First-principles data

According to TM, cubic ScZrRhCu [F-43m] (under an applied pressure of 12 GPa) has a density of states within about 0.2 eV of the Fermi level of 0.705 states/eV per atom and a mean Fermi velocity of 4.119 10⁵ m/s.

According to WC, trigonal CMo2 [P-3m1] ((10-10) plane strained biaxially by -1.5%) has a density of states within about 0.2 eV of the Fermi level of 0.459 states/eV per atom, a mean Fermi velocity of 6.503 10⁵ m/s, an energy relative to the unstrained cell of 10.07 meV/atom and a mean in-plane stress, positive in tension of -9.030 GPa.

At the DFT (r2SCAN) level, orthorhombic Sc2Fe2Al [Immm] shows a density of states within about 0.2 eV of the Fermi level of 0.833 states/eV per atom, a spin polarisation near the Fermi level of -25.31 % and a largest spin moment on one atom of 2.169 μB.

According to DFT (r2SCAN), Zr5In3 [Cmmm] (on the lattice of Ti5In3) has a density of states within about 0.2 eV of the Fermi level of 0.673 states/eV per atom.

At the rev-vdW-DF2 level, orthorhombic V2TaSn [Cmcm] shows a density of states within about 0.2 eV of the Fermi level of 0.859 states/eV per atom.

According to SCAN, rhombohedral AgRhSe2 [R-3m] has a density of states within about 0.2 eV of the Fermi level of 0.142 states/eV per atom.

According to rMS-RPBEl, AgAuCuZn [Pmmm] has a density of states within about 0.2 eV of the Fermi level of 0.286 states/eV per atom and a mean Fermi velocity of 10.37 10⁵ m/s.

According to hybrid DFT (HSE06), BaPtTe [P-6m2] has a density of states within about 0.2 eV of the Fermi level of 0.043 states/eV per atom.

According to optPBE-vdW, orthorhombic W3Ru [Immm] has a density of states within about 0.2 eV of the Fermi level of 0.863 states/eV per atom and a mean Fermi velocity of 4.153 10⁵ m/s.

At the optB86b-vdW level, Ta2Al [Cmcm] shows a density of states within about 0.2 eV of the Fermi level of 0.697 states/eV per atom.

At the vdW-DF3-opt1 level, hexagonal Ba3La [P-6m2] shows a density of states within about 0.2 eV of the Fermi level of 1.437 states/eV per atom and a mean Fermi velocity of 2.249 10⁵ m/s.

According to hybrid DFT (HSE06), trigonal TaNbN [P-3m1] has a density of states within about 0.2 eV of the Fermi level of 0.390 states/eV per atom.